Within r2SCAN+rVV10, bis(tert-butylimido)bis(dimethylamido)molybdenum adsorbed on a full inhibitor layer of aniline (bound by aniline → C6H6N* + ½ H2; 2.6 per nm²), less one molecule per cell, on bare Mo(110) (1.54 nm² cell) is found to have a shortest distance from the molecule's H to the surface's Mo of 2.41 Å, a height of the precursor's Mo above the undisturbed layer's top heavy atom of 2.9 Å and a net Bader charge of the adsorbed molecule of -0.07 e.